Simulation summary

ordered In₀.₂₅Ga₀.₇₅Se in P2/m, isolated sheet, 1L by r2SCAN+D3(BJ) => energy of cleavage 0.26 J/m²